Formula; Case; Functional; Remark; C 1s BE (vs. E_vac of the adsorbate-free surface, one-point calibration to experiment) [eV]
hydroxylated (-111) surface of monoclinic HfO₂ with 2.3 terminal and 2.3 bridging OH groups per nm²; "C atom (in C12H29N3Ta; bonded to 2 H, N and C; one of 4 alike) of the adsorbed product of the step O-H* + Ta(NtBu)(NEt2)3 → O-Ta(NtBu)(NEt2)2* + HNEt2, coverage 0.76 per nm²"; r²SCAN ΔSCF on r²SCAN+rVV10 geometries; "its lab check passed, but had no case like this; the product may have lower forms"; 290.38